DFT results

- NaI3O8 (space group P-4): r²SCAN hole polaron coupling constant (Froehlich alpha) 6.90, effective longitudinal optical phonon frequency 43 meV
- Ba5Te4Se (space group Immm): r2SCAN+rVV10 and r2SCAN hole polaron coupling constant (Froehlich alpha) 2.15, hole-polaron binding energy E_b 39 meV, hole effective mass including the polaron correction 0.79 m0, effective longitudinal optical phonon frequency 18 meV
- MoN2 (space group P6_3/mmc): r²SCAN hole polaron coupling constant (Froehlich alpha) 0.002, hole-polaron binding energy E_b 0.13 meV, hole effective mass including the polaron correction 0.50 m0, effective longitudinal optical phonon frequency 81 meV
- Hf3GeO8 (space group I-42m): r²SCAN hole polaron coupling constant (Froehlich alpha) 3.92, hole-polaron binding energy E_b 278 meV, hole effective mass including the polaron correction 5.8 m0, effective longitudinal optical phonon frequency 67 meV
- PtSe2 (space group R-3m): r2SCAN+rVV10 and r2SCAN hole polaron coupling constant (Froehlich alpha) 0.071, hole-polaron binding energy E_b 2.0 meV, hole effective mass including the polaron correction 1.0 m0, effective longitudinal optical phonon frequency 28 meV
- K2C2O4·H2O (space group C2/c): r²SCAN hole polaron coupling constant (Froehlich alpha) 14.7, effective longitudinal optical phonon frequency 39 meV
- Te (space group R-3): r2SCAN+rVV10 and r2SCAN hole polaron coupling constant (Froehlich alpha) 0.190, hole-polaron binding energy E_b 2.9 meV, hole effective mass including the polaron correction 0.21 m0, effective longitudinal optical phonon frequency 15 meV
- La(SeO4)F (space group C2/m): r²SCAN hole polaron coupling constant (Froehlich alpha) 11.1, effective longitudinal optical phonon frequency 49 meV